Simulation summary

Compound & Space group & Functional & Number of 5p electrons per tin atom in filled states & Centre of gravity of the occupied Sn 5p states with respect to the Fermi energy [eV] & Number of 5s electrons per tellurium atom in filled states & Centre of gravity of the occupied Te 5s states with respect to the Fermi energy [eV] & Number of 5p electrons per tellurium atom in filled states & Centre of gravity of the occupied Te 5p states with respect to the Fermi energy [eV] \\
\hline
La$_4$SnTe$_2$Se & P2/m & r2SCAN+rVV10 & 3.0 & -1.49 & 1.6 & -12.01 & 4.4 & -3.74 \\